Relaxed structures from a DFT study of H2O adsorbed on Mo(110) precovered with 5.3 Cl per nm²

They can include metastable forms and reference structures, such as a clean host or a free molecule. Learned potentials proposed many of the starting structures, and made any amorphous part.

A slab (Cl6H2Mo64O), relaxed in rev-vdW-DF2 with the first 32 atoms held:
73
Lattice="10.9074 0 0 -3.6358 10.2836 0 0 0 22.5" pbc="T T F"
Mo 0 0 6
Mo 2.727 0 6
Mo 5.454 0 6
Mo 8.181 0 6
Mo -0.909 2.571 6
Mo 1.818 2.571 6
Mo 4.545 2.571 6
Mo 7.272 2.571 6
Mo -1.818 5.142 6
Mo 0.909 5.142 6
Mo 3.636 5.142 6
Mo 6.363 5.142 6
Mo -2.727 7.713 6
Mo 0 7.713 6
Mo 2.727 7.713 6
Mo 5.454 7.713 6
Mo 0.909 1.285 8.226
Mo 3.636 1.285 8.226
Mo 6.363 1.285 8.226
Mo 9.089 1.285 8.226
Mo 0 3.856 8.226
Mo 2.727 3.856 8.226
Mo 5.454 3.856 8.226
Mo 8.181 3.856 8.226
Mo -0.909 6.427 8.226
Mo 1.818 6.427 8.226
Mo 4.545 6.427 8.226
Mo 7.272 6.427 8.226
Mo -1.818 8.998 8.226
Mo 0.909 8.998 8.226
Mo 3.636 8.998 8.226
Mo 6.363 8.998 8.226
Mo 7.273 2.57 10.435
Mo 0.914 5.153 10.446
Mo 2.718 7.704 10.446
Mo 8.171 0.006 10.47
Mo 10.89 0.012 10.484
Mo 1.81 2.553 10.451
Mo 4.541 2.563 10.463
Mo 9.99 2.578 10.47
Mo -1.807 5.141 10.458
Mo 3.647 5.134 10.466
Mo 6.368 5.148 10.463
Mo -2.717 7.707 10.483
Mo 0.001 7.712 10.486
Mo 5.468 7.726 10.451
Mo -0.9 10.276 10.483
Mo 1.823 10.274 10.458
Mo 6.347 1.277 12.605
Mo 2.776 3.848 12.605
Mo -0.005 3.862 12.603
Mo 8.184 3.874 12.604
Mo 4.569 6.384 12.605
Mo 1.78 6.454 12.618
Mo 3.628 9 12.603
Mo -1.911 9.063 12.644
Mo 1.003 1.229 12.655
Mo 3.563 1.375 12.653
Mo 8.99 1.356 12.695
Mo 5.503 3.822 12.65
Mo -0.844 6.321 12.668
Mo 7.163 6.466 12.653
Mo 6.447 8.928 12.654
Mo 1.031 8.972 12.668
Cl 3.044 5.561 14.533
Cl -0.619 8.15 14.533
Cl -0.22 2.248 14.56
Cl 5.078 9.742 14.559
Cl 4.919 0.717 14.665
Cl 8.237 5.406 14.664
O 5.53 3.802 14.916
H 5.449 2.884 15.257
H 6.371 4.179 15.256

A slab (Cl6H2Mo64O), relaxed in rev-vdW-DF2 with the first 32 atoms held:
73
Lattice="10.9074 0 0 -3.6358 10.2836 0 0 0 22.5" pbc="T T F"
Mo 0 0 6
Mo 2.727 0 6
Mo 5.454 0 6
Mo 8.181 0 6
Mo -0.909 2.571 6
Mo 1.818 2.571 6
Mo 4.545 2.571 6
Mo 7.272 2.571 6
Mo -1.818 5.142 6
Mo 0.909 5.142 6
Mo 3.636 5.142 6
Mo 6.363 5.142 6
Mo -2.727 7.713 6
Mo 0 7.713 6
Mo 2.727 7.713 6
Mo 5.454 7.713 6
Mo 0.909 1.285 8.226
Mo 3.636 1.285 8.226
Mo 6.363 1.285 8.226
Mo 9.089 1.285 8.226
Mo 0 3.856 8.226
Mo 2.727 3.856 8.226
Mo 5.454 3.856 8.226
Mo 8.181 3.856 8.226
Mo -0.909 6.427 8.226
Mo 1.818 6.427 8.226
Mo 4.545 6.427 8.226
Mo 7.272 6.427 8.226
Mo -1.818 8.998 8.226
Mo 0.909 8.998 8.226
Mo 3.636 8.998 8.226
Mo 6.363 8.998 8.226
Mo 7.28 2.582 10.437
Mo 5.474 7.727 10.446
Mo 8.177 0.006 10.466
Mo -0.91 2.574 10.461
Mo 1.821 2.553 10.464
Mo 4.541 2.57 10.467
Mo -1.814 5.138 10.458
Mo 0.925 5.127 10.475
Mo 3.653 5.138 10.472
Mo 6.369 5.145 10.476
Mo -2.718 7.705 10.482
Mo 0.001 7.705 10.482
Mo 2.719 7.706 10.451
Mo -0.903 10.269 10.48
Mo 1.824 10.272 10.455
Mo 7.265 10.275 10.455
Mo 0.984 1.254 12.63
Mo 3.627 1.316 12.618
Mo 6.329 1.271 12.594
Mo 8.996 1.309 12.618
Mo 5.48 3.803 12.645
Mo 8.266 3.824 12.646
Mo -0.053 3.909 12.617
Mo -0.822 6.365 12.646
Mo 4.586 6.391 12.615
Mo 1.799 6.469 12.608
Mo 3.656 8.996 12.593
Mo -1.907 9.081 12.644
Mo 2.774 3.793 12.695
Mo 7.164 6.452 12.656
Mo 6.449 8.936 12.653
Mo 1.026 8.973 12.695
Cl 3.106 5.662 14.537
Cl -0.651 8.124 14.538
Cl 1.101 2.911 14.57
Cl 5.143 9.861 14.551
Cl 4.927 0.616 14.653
Cl 8.107 5.346 14.712
O 5.495 3.763 14.914
H 6.326 4.179 15.244
H 5.463 2.843 15.25

A slab (Cl6H2Mo64O), relaxed in rev-vdW-DF2 with the first 32 atoms held:
73
Lattice="10.9074 0 0 -3.6358 10.2836 0 0 0 22.5" pbc="T T F"
Mo 0 0 6
Mo 2.727 0 6
Mo 5.454 0 6
Mo 8.181 0 6
Mo -0.909 2.571 6
Mo 1.818 2.571 6
Mo 4.545 2.571 6
Mo 7.272 2.571 6
Mo -1.818 5.142 6
Mo 0.909 5.142 6
Mo 3.636 5.142 6
Mo 6.363 5.142 6
Mo -2.727 7.713 6
Mo 0 7.713 6
Mo 2.727 7.713 6
Mo 5.454 7.713 6
Mo 0.909 1.285 8.226
Mo 3.636 1.285 8.226
Mo 6.363 1.285 8.226
Mo 9.089 1.285 8.226
Mo 0 3.856 8.226
Mo 2.727 3.856 8.226
Mo 5.454 3.856 8.226
Mo 8.181 3.856 8.226
Mo -0.909 6.427 8.226
Mo 1.818 6.427 8.226
Mo 4.545 6.427 8.226
Mo 7.272 6.427 8.226
Mo -1.818 8.998 8.226
Mo 0.909 8.998 8.226
Mo 3.636 8.998 8.226
Mo 6.363 8.998 8.226
Mo 4.535 2.563 10.442
Mo 3.645 5.149 10.443
Mo 8.175 0.015 10.473
Mo 10.9 0 10.458
Mo -0.9 2.576 10.466
Mo 1.831 2.557 10.478
Mo 7.282 2.594 10.457
Mo 0.898 5.12 10.456
Mo 9.081 5.137 10.466
Mo 6.351 5.157 10.478
Mo -2.719 7.713 10.459
Mo 0.005 7.698 10.473
Mo 2.724 7.714 10.47
Mo 5.455 7.739 10.466
Mo -0.91 10.258 10.465
Mo 1.82 10.282 10.47
Mo 1.008 1.258 12.621
Mo 6.357 1.33 12.591
Mo 9.005 1.323 12.638
Mo 2.769 3.806 12.598
Mo 5.41 3.911 12.599
Mo -0.823 6.39 12.638
Mo 1.825 6.385 12.593
Mo 7.173 6.455 12.623
Mo 6.455 8.924 12.641
Mo -1.908 9.072 12.641
Mo 3.696 1.301 12.657
Mo 8.271 3.785 12.658
Mo -0.087 3.928 12.658
Mo 4.485 6.413 12.657
Mo 0.936 8.971 12.655
Mo 3.61 9.028 12.655
Cl 1.222 2.98 14.542
Cl 6.963 4.733 14.542
Cl -0.765 8.069 14.577
O 2.272 9 14.568
Cl 5.311 9.928 14.576
Cl 5.088 1.536 14.795
Cl 3.092 6.188 14.8
H 2.422 8.177 15.106
H 2.126 9.816 15.116

A slab (Cl6H2Mo64O), relaxed in rev-vdW-DF2 with the first 32 atoms held:
73
Lattice="10.9074 0 0 -3.6358 10.2836 0 0 0 22.5" pbc="T T F"
Mo 0 0 6
Mo 2.727 0 6
Mo 5.454 0 6
Mo 8.181 0 6
Mo -0.909 2.571 6
Mo 1.818 2.571 6
Mo 4.545 2.571 6
Mo 7.272 2.571 6
Mo -1.818 5.142 6
Mo 0.909 5.142 6
Mo 3.636 5.142 6
Mo 6.363 5.142 6
Mo -2.727 7.713 6
Mo 0 7.713 6
Mo 2.727 7.713 6
Mo 5.454 7.713 6
Mo 0.909 1.285 8.226
Mo 3.636 1.285 8.226
Mo 6.363 1.285 8.226
Mo 9.089 1.285 8.226
Mo 0 3.856 8.226
Mo 2.727 3.856 8.226
Mo 5.454 3.856 8.226
Mo 8.181 3.856 8.226
Mo -0.909 6.427 8.226
Mo 1.818 6.427 8.226
Mo 4.545 6.427 8.226
Mo 7.272 6.427 8.226
Mo -1.818 8.998 8.226
Mo 0.909 8.998 8.226
Mo 3.636 8.998 8.226
Mo 6.363 8.998 8.226
Mo 7.286 2.584 10.444
Mo 5.477 7.716 10.442
Mo 8.179 0.001 10.455
Mo -0.907 2.589 10.464
Mo 1.819 2.562 10.475
Mo 4.536 2.569 10.466
Mo 0.92 5.122 10.487
Mo 3.652 5.13 10.477
Mo 6.369 5.139 10.47
Mo -1.821 5.151 10.455
Mo -2.719 7.712 10.472
Mo 0.007 7.703 10.463
Mo 2.718 7.702 10.45
Mo -3.633 10.279 10.452
Mo -0.903 10.268 10.482
Mo 1.823 10.275 10.478
Mo 0.981 1.262 12.634
Mo 3.62 1.313 12.625
Mo 6.335 1.271 12.582
Mo 9.023 1.258 12.593
Mo 5.472 3.846 12.639
Mo -0.817 6.406 12.632
Mo 4.57 6.387 12.601
Mo 1.805 6.475 12.617
Mo 7.216 6.469 12.65
Mo 3.682 8.982 12.587
Mo 6.443 8.966 12.63
Mo -1.9 9.085 12.638
Mo 2.824 3.787 12.723
Mo 8.219 3.756 12.661
Mo -0.12 3.939 12.651
Mo 1.007 8.924 12.7
Cl 4.904 0.456 14.563
Cl 1.092 2.932 14.557
Cl 3.12 5.671 14.567
Cl -0.806 8.032 14.627
Cl 5.15 9.858 14.556
Cl 6.804 3.525 14.776
O 7.268 6.506 14.907
H 7.19 5.581 15.25
H 8.098 6.893 15.255
